## α-cristobalite SiO2(101) with 4.9 single silanols per nm², Hf atom (in C6H15HfO3; bonded to 3 O, and to 2 O of the surface) of the adsorbed product of the step O-H* + Hf(OEt)4 → O-Hf(OEt)3* + EtOH, coverage 0.61 per nm²
HSE06 ΔSCF on r2SCAN+rVV10 geometries results
remark: not checked against measurements; the product may have lower forms; less sure for a transition metal in a compound
core-level Hf 4f7/2 binding-energy shift (relative to Hf bonded to 4 O in gaseous Hf(OEt)4): 0.37 eV

## hydroxylated monoclinic HfO2(-111), with 2.3 terminal OH and 2.3 bridging OH per nm², surface Hf atom (bonded to 6 O, and to O of the adsorbate; 1.6 Å below the adsorbate-free surface's top heavy atom; one of 3 alike) beside intact adsorbed W(CO)6, coverage 0.76 per nm²
HSE06 ΔSCF on r2SCAN+rVV10 geometries results
remark: its lab check passed, but had no case like this; a bond of the surface opens; less sure for a transition metal in a compound
ΔBE(Hf 4f7/2) vs. the substrate peak: 0.11 eV